Simulation summary

With LAK on r²SCAN geometries, we obtain for an O atom (bonded to 1 In, 1 Ga and 1 Zn; 2.71 Å from the defect) at an O vacancy holding one H (charge +1; as H on metal; the missing O was bonded to 2 In and 1 Ga; nearest metals Ga at 1.9 Å, In at 2.1 Å, In at 2.5 Å, Ga at 3.5 Å and In at 3.5 Å) in amorphous InGaZnO4 cooled from the melt at 270 K/ps (remark: such values missed their lab check; a learned potential made the glass) a quadrupole coupling C_Q of ¹⁷O of 5.18 MHz.